Simulation summary

We ran r²SCAN+U on BiNi2BP2O10 [P21/m] and found that its Bi 6s PDOS per atom integrated over occupied states is 1.8, its barycentre of the filled part of the Bi 6s band referenced to the valence band edge Ev is -8.05 eV, its Bi 6p PDOS per atom integrated over occupied states is 1.3, its barycentre of the filled part of the Bi 6p band referenced to the valence band edge Ev is -3.77 eV, its Ni 3d PDOS per atom integrated over occupied states is 8.2 and its barycentre of the filled part of the Ni 3d band referenced to the valence band edge Ev is -2.30 eV.
When monoclinic Lu2Co3Si5 [#15] is calculated with DFT (r2SCAN), the Lu 5d PDOS per atom integrated over occupied states is 2.5, the mean energy of the filled lutetium 5d states measured from the Fermi level is -3.52 eV, the Lu 4f PDOS per atom integrated over occupied states is 14, the mean energy of the filled lutetium 4f states measured from the Fermi level is -4.72 eV, the Co 3d PDOS per atom integrated over occupied states is 8.0 and the mean energy of the filled cobalt 3d states measured from the Fermi level is -2.19 eV.
When orthorhombic Na3AgO2 [#72] is calculated with DFT (r2SCAN), the Ag 4d PDOS per atom integrated over occupied states is 9.7, the barycentre of the filled part of the Ag 4d band referenced to the valence band edge Ev is -3.79 eV, the O 2p PDOS per atom integrated over occupied states is 5.3 and the barycentre of the filled part of the O 2p band referenced to the valence band edge Ev is -1.95 eV.
We ran r²SCAN+rVV10 on monoclinic MnCr2Se6 [#12] and found that its Mn 3d PDOS per atom integrated over occupied states is 5.3, its mean energy of the filled manganese 3d states measured from the Fermi level is -3.30 eV, its Cr 3d PDOS per atom integrated over occupied states is 4.8, its mean energy of the filled chromium 3d states measured from the Fermi level is -2.04 eV, its Se 4p PDOS per atom integrated over occupied states is 4.4 and its mean energy of the filled selenium 4p states measured from the Fermi level is -2.81 eV.
When Y3Rh2Ge2 [Pbcm] is calculated with DFT (r2SCAN), the Y 4d PDOS per atom integrated over occupied states is 2.0, the mean energy of the filled yttrium 4d states measured from the Fermi level is -2.42 eV, the Rh 4d PDOS per atom integrated over occupied states is 8.4, the mean energy of the filled rhodium 4d states measured from the Fermi level is -2.75 eV, the Ge 4s PDOS per atom integrated over occupied states is 1.3 and the mean energy of the filled germanium 4s states measured from the Fermi level is -9.10 eV.
We ran DFT (r2SCAN) on orthorhombic ZrSnO4 [#65] and found that its Zr 4d PDOS per atom integrated over occupied states is 1.7, its barycentre of the filled part of the Zr 4d band referenced to the valence band edge Ev is -3.19 eV, its Sn 5s PDOS per atom integrated over occupied states is 0.6, its barycentre of the filled part of the Sn 5s band referenced to the valence band edge Ev is -6.47 eV, its Sn 5p PDOS per atom integrated over occupied states is 0.9 and its barycentre of the filled part of the Sn 5p band referenced to the valence band edge Ev is -3.92 eV.
When cubic EuSc2O4 [#227] is calculated with DFT (r2SCAN), the Eu 5d PDOS per atom integrated over occupied states is 1.0, the barycentre of the filled part of the Eu 5d band referenced to the valence band edge Ev is -5.72 eV, the Eu 4f PDOS per atom integrated over occupied states is 6.8, the barycentre of the filled part of the Eu 4f band referenced to the valence band edge Ev is -0.12 eV, the Sc 3d PDOS per atom integrated over occupied states is 1.2 and the barycentre of the filled part of the Sc 3d band referenced to the valence band edge Ev is -5.93 eV.
When trigonal Cr2N (dichromium nitride) [#162] is calculated with DFT (r2SCAN), the Cr 3d PDOS per atom integrated over occupied states is 4.8, the mean energy of the filled chromium 3d states measured from the Fermi level is -2.56 eV, the N 2p PDOS per atom integrated over occupied states is 4.1 and the mean energy of the filled nitrogen 2p states measured from the Fermi level is -6.40 eV.